Simulation summary

gas-phase dissociation WOCl4(SMe2) → WCl4(SMe2) + O / ωB97M-V//ωB97X-D3(BJ) (remark: not checked against measurements) / bond dissociation energy at 0 K 5.43 eV